DFT results

clean (110) facet of W, inhibitor layer of butanethiol (bound by BuSH → C4H9S* + ½ H2), surface cell area 1.48 nm² / r2SCAN+rVV10 (remark: this method missed its lab check on layers' densities and losses) / reaction energy per added molecule (from 0 to 0.7 per nm²) -2.81 eV
pristine TiN(100), reaction [C4H9S]* + MoO2(acac)2 → acac* + [C4H9S]MoO2(acac) (MoO2(acac)2 = bis(acetylacetonato)dioxomolybdenum) at a full inhibitor layer of butanethiol (bound by BuSH → C4H9S* + ½ H2; 5.6 per nm²), 1.78 nm² surface unit cell, gas-phase pressure of 10 Pa / transition-state theory on r2SCAN+rVV10 (remark: not checked against measurements; from a constrained structure, not a true saddle; its electronic state is in doubt; the final products' energy is unknown; the reference layer relaxed to a lower form; with estimated vibrations) / log10 of the net rate per site in s⁻¹, ignoring competing reactions (150 °C) -72.6 / log10 of the net rate per site in s⁻¹, ignoring competing reactions (250 °C) -59.8 / log10 of the net rate per site in s⁻¹, ignoring competing reactions (350 °C) -51.1
(101) surface of α-cristobalite SiO2 with 4.9 single Si-OH groups per nm², reaction O-H* + Hf(MeCp)2Me(OMe) → O-Hf(MeCp)2Me* + MeOH (Hf(MeCp)2Me(OMe) = methoxo(methyl)bis(methylcyclopentadienyl)hafnium), surface cell area 1.63 nm² / ωB97M-V//r2SCAN+rVV10 (remark: r2SCAN+rVV10 missed its lab check on barriers) / activation barrier (from the adsorbed state) 0.38 eV / transition-state energy (relative to the separated reactants) -0.81 eV
clean (111) facet of Cu, reaction HfCp(NMe2)3 → C11H22HfN3* + H* (by C-H scission; HfCp(NMe2)3 = (cyclopentadienyl)tris(dimethylamido)hafnium) at a full inhibitor layer of butyltrihydroxysilane (bound by Si(nBu)(OH)3 → SiC4H11O3* + ½ H2; 5.4 per nm²), 1.48 nm² surface unit cell, gas-phase pressure of 10 Pa / transition-state theory on optB88-vdW//r2SCAN+rVV10 (remark: not checked against measurements; a surface atom is drawn up, over an unknown barrier; from a constrained structure, not a true saddle; the final products' energy is unknown; the reference layer relaxed to a lower form; with estimated vibrations) / log10 of the net rate per site in s⁻¹, ignoring competing reactions (150 °C) -35.4 / log10 of the net rate per site in s⁻¹, ignoring competing reactions (250 °C) -29.1 / log10 of the net rate per site in s⁻¹, ignoring competing reactions (350 °C) -24.9
amorphous HfO2 with 6.7 OH per 100 Å² of surface, reaction [C4H9S]* + LaCp3 → C5H5* + [C4H9S]La(C5H5)2* (LaCp3 = tris(cyclopentadienyl)lanthanum) at a full inhibitor layer of butanethiol (bound by BuSH + OH* → C4H9S* + H2O; 3.3 per nm²), surface cell area 1.19 nm² / optB88-vdW//r2SCAN+rVV10 (remark: not checked against measurements; an unconfirmed saddle; one patch of a glass that a learned potential made) / transition-state energy (relative to the separated reactants) -0.17 eV / activation barrier (from the adsorbed state) 1.19 eV
clean (0001) facet of Ru, reaction C4H10N* + H2 → BuNH2 + H* at a full inhibitor layer of butylamine (bound by BuNH2 → C4H10N* + ½ H2; 2.5 per nm²), surface cell area 1.57 nm² / rev-vdW-DF2//r2SCAN+rVV10 (remark: r2SCAN+rVV10 missed its lab check on layers' densities and losses) / reaction energy (from the separated reactants to the adsorbed products) -1.09 eV / reaction energy (from the separated reactants to the separated products) 0.24 eV / desorption energy of the gaseous product 1.33 eV
amorphous Si3N4 with surface densities of 4.3 NH2 and 4.3 NH per nm², reaction Mo(CO)6 → MoC6O6(NH2)* (in which the surface's Si-N bond parts, with what it took from the surface in brackets) at a full inhibitor layer of octylphosphonic acid (bound by OctPO3H2 + NH2* → PC8H18O3* + NH3; 4.3 per nm²), less one molecule per cell,, surface cell area 1.16 nm² / HSE06-D3(BJ)//r2SCAN+rVV10 (remark: not checked against measurements; from a constrained structure, not a true saddle; its edge-sharing tetrahedra may be unusually reactive; one patch of a glass that a learned potential made; the reference layer relaxed to a lower form; the slab has a lower form) / transition-state energy (relative to the separated reactants) 4.00 eV / activation barrier (from the adsorbed state) 4.53 eV / shift of the transition-state energy by the inhibitor (inhibited less uninhibited surface, each at its best site) 3.12 eV